Simulation summary

TiO2 (Pmmn)
functional: MS1
enthalpy of formation: -3.15 eV/atom
lab value: TiO2 (phase not stated): formation enthalpy -3.243 eV/atom (298 K)

TlLi2PO4 (I-42m)
functional: RPA@r2SCAN
enthalpy of formation: -2.17 eV/atom

ordered Na0.5Li0.5AlO2 (R-3m), periodic 2/2 multilayer
functional: PBEsol
enthalpy of formation: -2.73 eV/atom

Cu2IrTi (P4/nmm)
functional: PBEsol
enthalpy of formation: -0.30 eV/atom

ZnNiTe (P4/nmm)
functional: PBEsol
enthalpy of formation: -0.13 eV/atom

ordered NaAlSe1.5S0.5 (P1)
functional: HSE06
enthalpy of formation: -1.21 eV/atom

CsRbK4Te2H2 (I4/mmm)
functional: PET-MAD-S 1.6 (machine-learned potential)
enthalpy of formation: -0.83 eV/atom

ordered Nb0.5Ta0.5Al3 (C2/m)
functional: r2SCAN
enthalpy of formation: -0.43 eV/atom

TaLu3N4 (Cmmm)
functional: OFR2
enthalpy of formation: -1.87 eV/atom

PtPdTe10 (P-1)
functional: PBEsol
enthalpy of formation: -0.15 eV/atom

AlGaMg (Imma)
functional: r2SCAN-L
enthalpy of formation: -0.01 eV/atom

ThLiNS (R-3m)
functional: PET-MAD-S 1.6 (machine-learned potential)
enthalpy of formation: -2.03 eV/atom

Li2NaSb (R3m)
functional: MACE-MPA-0 (machine-learned potential)
enthalpy of formation: -0.51 eV/atom

In4NP3 (Amm2)
functional: PET-MAD-S 1.6 (machine-learned potential)
enthalpy of formation: -0.20 eV/atom

PbSn7Ir4 (P-43m)
functional: PBEsol
enthalpy of formation: -0.24 eV/atom

L12 TiAl3 (Pm-3m)
functional: PBEsol
enthalpy of formation: -0.38 eV/atom
lab value: TiAl3 (I4/mmm): formation enthalpy -146.44 kJ/mol (298 K)

ordered PbSe0.5Te0.5 (P-3m1)
functional: r2SCAN+rVV10+SOC
enthalpy of formation: -0.31 eV/atom

MnPtNi2 (P4/mmm)
functional: MACE-MPA-0 (machine-learned potential)
enthalpy of formation: -0.26 eV/atom

InSiS3 (P-31m)
functional: PET-MAD-S 1.6+D3(BJ) (machine-learned potential)
enthalpy of formation: -0.82 eV/atom

GaKSSe (R3m)
functional: rVV10
enthalpy of formation: -0.85 eV/atom

ScGeO (P4/nmm)
functional: optB86b-vdW
enthalpy of formation: -2.09 eV/atom

Zn2Hg3CdSe6 (P3m1)
functional: r2SCAN
enthalpy of formation: -0.51 eV/atom

YSc2InN4 (P4mm)
functional: vdW-DF2
remark: doubtful: it includes the strain energy of another functional's geometry
enthalpy of formation: -1.52 eV/atom

AuKSe2O8 (P-1)
functional: r2SCAN+D3(BJ)-ATM
remark: doubtful: it includes the strain energy of another functional's geometry
enthalpy of formation: -0.77 eV/atom